Computed values

* rutile GeO<sub>2</sub>, O-site B: r2SCAN meta-GGA local magnetic moment on the B atom in charge state +4, within its PAW sphere 0.00 μB, local magnetic moment on the B atom in charge state +2, within its PAW sphere 0.05 μB
* MgAl2O4 spinel [Fd-3m], B on O's site: r2SCAN meta-GGA (remark: the spin is unsure; this charge state isn't settled) local magnetic moment on the B atom in charge state +2, within its PAW sphere 0.38 μB, local magnetic moment on the B atom in charge state 0, within its PAW sphere 1.05 μB, local magnetic moment on the B atom in charge state -1, within its PAW sphere 0.68 μB, local magnetic moment on the B atom in charge state -2, within its PAW sphere 0.35 μB
* α-GeTe [R3m], B interstitial: r2SCAN+rVV10 (remark: the spin is unsure; a lower state may be missing; this charge state isn't settled) local magnetic moment on the B atom in charge state 0, within its PAW sphere 0.10 μB, local magnetic moment on the B atom in charge state -2, within its PAW sphere 0.10 μB